At the LDA on r²SCAN geometries level, the ISF lying in the (111) plane of palladium (Fm-3m) (under 2% tensile biaxial strain in the plane) (remark: not checked against measurements) shows a planar fault energy of 202 mJ/m². At the RPBE at r²SCAN's lattice level, the fluorine interstitial in IGZO (P2/m) (Ga and Zn ordered in rows, charge -1, Cs symmetry, local vibrational mode: the 3rd highest of 3, mostly of atoms other than the defect's F) (remark: its lab check passed, but had no case like this; may lie within the host's longitudinal optical band) shows a wave number within the harmonic approximation of 702 cm⁻¹. According to RPBE, BN (F-43m) (in tension along [100], other stresses relaxed) has a true stress at 15% tensile strain of 97.6 GPa, a true stress at 17.5% tensile strain of 110.8 GPa, a true stress at 20% tensile strain of 122.8 GPa, a true stress at 22.5% tensile strain of 133.4 GPa and a true stress at 25% tensile strain of 142.6 GPa. At the r²SCAN+rVV10 level, an adsorbed indium cluster of 4 atoms on graphene (lowest form found, unreacted with the surface) (remark: this method missed its lab check) shows an island binding energy per atom with respect to well-separated adatoms (> 0 if bound) of 0.60 eV, a single-atom removal energy, referenced to an isolated adatom on the surface of 1.29 eV, an energy released per atom on forming the adsorbed cluster from free gas-phase atoms (positive if exothermic) of 1.47 eV and a ΔE of fission into supported clusters of size 2 and 2 of 1.57 eV.